Calculated properties

With a learned potential, at 300 K with vibrations, on a structure that the potential relaxed and DFT didn't, we obtain for orthorhombic titanium iridium germanide (TiIrGe) (Pnma) a finite-temperature volume V at 300 K (MLIP, vibrations included) of 15.21 Å³/atom.